Calculated properties

LiAcTh$_{2}$N$_{4}$ (Cmcm) by r2SCAN → d$_{NN}$(Li–N) 1.99 angstrom, d$_{NN}$(Th–N) 2.43 angstrom, d$_{NN}$(Ac–N) 2.63 angstrom
piemontite (Ca$_{2}$MnAl$_{2}$Si$_{3}$O$_{12}$(OH)) by r²SCAN+U → E$_{hull}$ 0.0 meV per atom, theoretical density 3.48 g/cm³; vs experiment: density = 3.4 g/cm³ (piemontite)